DFT results

Q: What does LAK on r2SCAN geometries give for AlAs (F-43m) at a substitutional O doping level of 3.4×10²⁰ cm⁻³ (As-site dopant fraction x = 1.56%) (ordered neutral dopants, r2SCAN lattice parameters of the pristine host, site symmetry 3m, spin-orbit coupling neglected) (remark: not checked against measurements)?
A: The M_tot per dopant is 1 Bohr magnetons, the μ(O) is 0.06 Bohr magnetons and the spin magnetic moment on the atoms coordinating O is 0.18 Bohr magnetons.